Computed values

DFT (r2SCAN) gives MgZnSi [#216] a resistivity at 300 K of 79.0 μΩ cm.
DFT-PBEsol gives Ni3ZnGaGe [#187] a resistivity at 300 K of 9.3 μΩ cm.
DFT (r2SCAN) predicts that fluorite-type ScH2 [#225] has a resistivity at 300 K of 14.8 μΩ cm.
DFT (r2SCAN) predicts that ThRh2B2C [#139] has a resistivity at 300 K of 13.3 μΩ cm.
DFT (r2SCAN) gives LaZn3Ga [#107] a resistivity at 300 K of 17.0 μΩ cm.
DFT-PBEsol gives ScH [#164] a resistivity at 300 K of 29.2 μΩ cm.
DFT (r2SCAN) gives CaZn [#221] a resistivity at 300 K of 14.2 μΩ cm.
DFT-PBEsol predicts that LiPd2Al [#139] has a resistivity at 300 K of 4.0 μΩ cm.